HSE03 predicts that tetragonal Hf$_{2}$N$_{5}$NbZr$_{2}$(1 1 0) surface (space group I4mm) (thickness t = 6.7 Å) has a work function Φ of 2.1 eV.
PBEsol gives the (110) surface of Ni3AgAl4 (space group P4/mmm) (4.1 Å film) a work function Φ of 4.7 eV.
r²SCAN predicts that tetragonal BCCoLa(1 0 0) surface (space group P4/nmm) (thickness t = 9.3 Å) (remark: doubtful) has a work function Φ of 3.0 eV.
r²SCAN+SOC gives tetragonal Ag$_{8}$Au(1 1 0) surface (space group I4/mmm) (thickness t = 12.2 Å) a work function Φ of 4.2 eV.
PBEsol predicts that orthorhombic Hf$_{2}$O$_{8}$TiW(0 1 0) surface (space group Cmm2) (thickness t = 10.1 Å) has a work function Φ of 3.9 eV.
r²SCAN gives the (100) surface of Fe2CoPdNi2 (space group C2/m) (7.5 Å film) a work function Φ of 4.3 eV.
HSE06 predicts that tetragonal Sc$_{3}$Y$_{4}$(1 1 0) surface (space group I4/mmm) (thickness t = 12.1 Å) has a work function Φ of 2.7 eV.
PBEsol predicts that the (110) surface of Ba2Sr8Mg (space group C2/m) (12.1 Å film) has a work function Φ of 2.5 eV.
HISS gives a film with its surfaces parallel to the (001) planes of In$_{2}$LaPd (slab thickness of about 11 Å) a work function Φ of 4.0 eV.
HISS predicts that orthorhombic MoNb$_{2}$W$_{2}$(1 1 0) surface (space group Fmm2) (thickness t = 6.5 Å) has a work function Φ of 4.0 eV.
PBEsol predicts that monoclinic AlN$_{3}$Sc$_{2}$(1 0 0) surface (space group P2$_{1}$/m) (thickness t = 5.3 Å) has a work function Φ of 3.3 eV.
SOGGA predicts that a film with its surfaces parallel to the (010) planes of GeHf$_{2}$NiSi (about 8 Å thick, orientation given in the ordered crystal's axes, with palladium in place of the outermost germanium) has a work function Φ of 4.2 eV.
WC predicts that the (001) surface of Ba2CuO4 (space group I4/mmm) (6.4 Å film) has a work function Φ of 3.0 eV.
r²SCAN+SOC predicts that tetragonal CHf$_{5}$N$_{4}$(0 0 1) surface (space group I4/mmm) (thickness t = 11.3 Å) has a work function Φ of 2.0 eV.
r²SCAN+SOC predicts that hexagonal Sn$_{2}$Ta(0001) surface (space group P6$_{4}$22) (thickness t = 12.3 Å) has a work function Φ of 4.3 eV.
HSE12 gives hexagonal PdPt(11$\bar{2}$0) surface (space group P$\bar{6}$m2) (thickness t = 9.5 Å) a work function Φ of 5.3 eV.
r²SCAN gives a film with its surfaces parallel to the (100) planes of Au$_{2}$PbY$_{2}$ (t ≈ 8 Å, outermost Au atoms replaced with Cu) a work function Φ of 3.5 eV.
r²SCAN gives a film with its surfaces parallel to the (11$\bar{2}$0) planes of Ni$_{2}$Pt$_{7}$ (thickness ≈ 7 Å, indexed as {211} in the underlying cubic cell, Pd substituted for the outermost Pt) (remark: doubtful) a work function Φ of 4.9 eV.
HSE06 gives monoclinic CuRhSe$_{4}$(1 0 0) surface (space group P2/m) (thickness t = 9.6 Å) a work function Φ of 6.0 eV.
LDA predicts that the (10-10) surface of MnNi3Ga2 (space group P-3m1) (7.0 Å film) has a work function Φ of 4.9 eV.
r²SCAN predicts that a film with its surfaces parallel to the (010) planes of SiTaW (~9 Å slab cut parallel to {100} of the tetragonal parent structure, with Zr occupying the outermost Ta sites) has a work function Φ of 3.4 eV.
r²SCAN predicts that monoclinic Mg$_{2}$Pd$_{3}$Zn$_{4}$(1 0 0) surface (space group C2/m) (thickness t = 8.3 Å) has a work function Φ of 3.8 eV.
vdW-DF3-opt1 predicts that orthorhombic AlCoLa(1 0 0) surface (space group Pbcm) (thickness t = 5.6 Å) has a work function Φ of 2.4 eV.
PBEsol gives cubic InPdPtZr(1 1 0) surface (space group F$\bar{4}$3m) (thickness t = 9.3 Å) a work function Φ of 4.1 eV.